DFT results

trigonal Mg₃SeS₂ (P3̄m1), start: r²SCAN, carriers: holes
functional: G0W0@r2SCAN, with spin-orbit coupling where it matters, averaged at 300 K
avg. mh* at the G0W0 level: 0.68 mₑ

wurtzite BeO (P63mc), start: r²SCAN, carriers: holes
functional: G0W0@r2SCAN, with spin-orbit coupling where it matters, averaged at 300 K, over all directions
avg. mh* at the G0W0 level: 1.56 mₑ

tetragonal LuOI (lutetium oxyiodide) (P4/nmm), start: r²SCAN, carriers: holes
functional: G0W0@r2SCAN, with spin-orbit coupling where it matters, averaged at 300 K, over all directions
avg. mh* at the G0W0 level: 0.78 mₑ